| Formula | Space group | Case | Method | Remark | Surface energy [J/m²] |
|---|---|---|---|---|---|
| orthorhombic Nd₃ON₂(130) slab | Immm | - | r²SCAN | - | 1.00 |
| cubic Be₄TeSe₃(110) slab | P4̄3m | - | r2SCAN+rVV10 | - | 0.63 |
| monoclinic KMgPO₄ (potassium magnesium phosphate) | P2₁ | (001)-oriented surface | r²SCAN | - | 0.46 |
| Cd2GaAsS2 | P3m1 | (11-21) surface | r2SCAN+rVV10 | may be polar | 0.87 |
| Nb6Si5 | Ibam | (110) surface | r²SCAN | - | 2.11 |
| tetragonal Ca₃Hg₂Se₃ (calcium mercury selenide) | P4/mmm | (001)-oriented surface | r2SCAN+rVV10 | - | 0.38 |
| PbTa2O6 | Pnma | (201) surface | GGA-PBEsol | - | 0.77 |
| trigonal Si₅C₂N₄(112̄0) slab | P31m | - | r²SCAN | may be polar | 2.91 |
| rhombohedral NiCuAl₃Ge (nickel copper aluminum germanide) | R3m | (0001)-oriented surface, treated as non-magnetic | r²SCAN | - | 1.20 |
| orthorhombic Cs₃GaSb₂ (cesium gallium antimonide) | Immm | (101)-oriented surface | r²SCAN | - | 0.21 |
| Cs5RbIn2Bi2As2 | Cm | (001) surface | r2SCAN+rVV10 | may be polar | 0.26 |
| IrBe2Al | Fm-3m | (110) surface | GGA-PBEsol | - | 1.63 |